Calculated properties

| crystal | case | functional | remark | bond strength (BDE, 0 K) [eV] |
|---|---|---|---|---|
| the gas-phase dissociation TaCl4(OSiH3) → TaCl3(OSiH3) + Cl | - | r2SCAN-D4//ωB97X-D3(BJ) | not checked against measurements | 3.99 |
| reaction VO(OH)3(g) → VO(OH)2(g) + OH(g) | - | ωB97M-V//ωB97X-D3(BJ) | not checked against measurements; unsure, as CCSD(T) disagrees | 3.84 |
| dissociation of TiCl3(NSi2H6) into TiCl2(NSi2H6) and Cl in the gas phase | - | PBE0-D3(BJ)//ωB97X-D3(BJ) | not checked against measurements | 4.02 |
| the gas-phase dissociation BCl3(AsH3) → BCl2(AsH3) + Cl | - | ωB97M-V//ωB97X-D3(BJ) | not checked against measurements | 4.71 |
| bond scission in a free Si(NC4H8) molecule yielding Si and NC4H8 | ligand: pyrrolidino | CCSD(T)//ωB97X-D3(BJ) | not checked against measurements | 3.90 |
| gas-phase dissociation LaCl2(NHMe) → LaCl2 + NHMe | - | CCSD(T)//ωB97X-D3(BJ) | not checked against measurements | 3.98 |
| dissociation of RuF(NH2) into Ru(NH2) and F in the gas phase | - | CCSD(T)//ωB97X-D3(BJ) | not checked against measurements | 5.12 |
| gas-phase dissociation SnCl(NMe2) → SnCl + NMe2 | - | r2SCAN-D4//ωB97X-D3(BJ) | not checked against measurements | 2.63 |
| gas-phase dissociation CoCl2(PMe3) → CoCl2 + PMe3 | - | r2SCAN-D4//ωB97X-D3(BJ) | not checked against measurements | 1.48 |
| gas-phase dissociation RuMeCl3 → RuCl3 + CH3 | - | ωB97M-V//ωB97X-D3(BJ) | not checked against measurements; a ground state's spin is unsure | 2.05 |
| gas-phase dissociation SiF2(OSiMe3) → SiF2 + OSiMe3 | - | B2GP-PLYP-D3(BJ)//ωB97X-D3(BJ) | not checked against measurements | 3.83 |
| dissociation of NbH3 into NbH2 and H in the gas phase | - | B2GP-PLYP-D3(BJ)//ωB97X-D3(BJ) | not checked against measurements; a structure keeps a stray imaginary mode | 2.67 |
| the gas-phase dissociation BiO → Bi + O | - | B2GP-PLYP-D3(BJ)//ωB97X-D3(BJ) | not checked against measurements | 3.77 |
| gas-phase dissociation AlMe2(GeH3) → AlMe(GeH3) + CH3 | - | CCSD(T)//ωB97X-D3(BJ) | not checked against measurements | 3.47 |
| gas-phase dissociation GeMe(OMe)2 → GeMe(OMe) + OCH3 | - | r2SCAN-D4//ωB97X-D3(BJ) | not checked against measurements | 2.14 |
| gas-phase dissociation SiCp → Si + Cp | - | PBE0-D3(BJ)//ωB97X-D3(BJ) | not checked against measurements | 3.15 |
| the gas-phase dissociation BaH → Ba + H | - | B2GP-PLYP-D3(BJ)//ωB97X-D3(BJ) | not checked against measurements | 1.90 |
| bond breaking in a free YCl molecule to give neutral Y and Cl atoms | - | r2SCAN-D4//ωB97X-D3(BJ) | not checked against measurements; an atom's spin-orbit lowering may be too small | 4.99 |
| gas-phase dissociation Cu(acac)(OH2) → Cu(acac) + H2O | acac: acetylacetonato | r2SCAN-D4//ωB97X-D3(BJ) | not checked against measurements | 0.79 |
| gas-phase dissociation GeMe(NH2)3 → GeMe(NH2)2 + NH2 | - | CCSD(T)//ωB97X-D3(BJ) | not checked against measurements | 3.84 |
| gas-phase dissociation GeH2Ph → GeHPh + H | - | r2SCAN-D4//ωB97X-D3(BJ) | not checked against measurements | 2.44 |
| gas-phase dissociation Ru(EtCp)Me(CO) → RuMe(CO) + EtCp | - | ωB97M-V//ωB97X-D3(BJ) | not checked against measurements | 3.83 |
| gas-phase dissociation NiCl2(cod) → NiCl2 + cod | cod: 1,5-cyclooctadiene | B2GP-PLYP-D3(BJ)//ωB97X-D3(BJ) | not checked against measurements | 1.30 |
| the gas-phase dissociation CHF2Br → CHFBr + F | - | B2GP-PLYP-D3(BJ)//ωB97X-D3(BJ) | not checked against measurements | 4.93 |
| dissociation of BCl2(PH3) into BCl(PH3) and Cl in the gas phase | - | CCSD(T)//ωB97X-D3(BJ) | not checked against measurements; a ground state's spin is unsure; a ligand is only loosely held, with no true bond | 4.09 |
| dissociation of WHCl2 into WHCl and Cl in the gas phase | - | CCSD(T)//ωB97X-D3(BJ) | not checked against measurements | 4.47 |
| gas-phase dissociation MoMeF3 → MoF3 + CH3 | - | CCSD(T)//ωB97X-D3(BJ) | not checked against measurements | 2.24 |
| dissociation of TaO2(OH) into TaO(OH) and O in the gas phase | - | CCSD(T)//ωB97X-D3(BJ) | not checked against measurements | 6.59 |
| the gas-phase dissociation SiH3(NEt2) → SiH3 + NEt2 | - | PBE0-D3(BJ)//ωB97X-D3(BJ) | not checked against measurements | 3.54 |
| gas-phase dissociation GaH2(OtBu) → GaH2 + OtBu | - | B2GP-PLYP-D3(BJ)//ωB97X-D3(BJ) | not checked against measurements | 4.19 |
| reaction CF3OO(g) → CF3(g) + O2(g) | parent molecule: trifluoromethylperoxyl radical | B2GP-PLYP-D3(BJ)//ωB97X-D3(BJ) | not checked against measurements | 1.44 |
| dissociation of WBr4 into WBr3 and Br in the gas phase | - | r2SCAN-D4//ωB97X-D3(BJ) | not checked against measurements | 3.49 |